Crystal & Symmetry & Method & Remark & Magnetization M [μB/atom] \\
\hline
Co10GeB3 & Fm-3m & r2SCAN meta-GGA & - & 0.84 \\
LaTa3O9 & Cmcm & r2SCAN+rVV10 & - & 0.00 \\
Na2O & Fm-3m & r2SCAN+rVV10 & - & 0.00 \\
Sr3Cu2Ge3 & Cmcm & r2SCAN meta-GGA & - & 0.00 \\
orthorhombic HgO & - & rev-vdW-DF2 & - & 0.00 \\
K6ZnSe4 & P6_3mc & r2SCAN+rVV10 & - & 0.00 \\
Mg4Sn4O11 & P1 & r2SCAN meta-GGA & - & 0.00 \\
K2NaGaP2 & Ibam & r2SCAN meta-GGA & - & 0.00 \\
Tl4TeCl2 & I-42d & r2SCAN+rVV10 & - & 0.00 \\
SrSnO3 & Cmcm & r2SCAN meta-GGA & - & 0.00 \\
Li2Ba2Se3 & R-3m & r2SCAN+rVV10 & - & 0.00 \\
Tb2Ir2Hg & C2/c & GGA-PBEsol & 4f moments left out & 0.00 \\
IrIn3 & Pnma & r2SCAN meta-GGA & - & 0.00 \\
Hf4TiC5 & R-3m & r2SCAN meta-GGA & - & 0.00 \\
Mg31Ru32GaP32 & Cm & r2SCAN meta-GGA & - & 0.00 \\
HgZn2S3 & Imm2 & r2SCAN+rVV10 & - & 0.00 \\